Computed values

When In2Al3As3P2 (space group Imm2, orthorhombic) is calculated with PBE (remark: doubtful: it includes the strain energy of another functional's geometry), the mixing energy relative to In2Al3P5 and In2Al3As5 in the Imm2 structure is 3.671 meV atom⁻¹.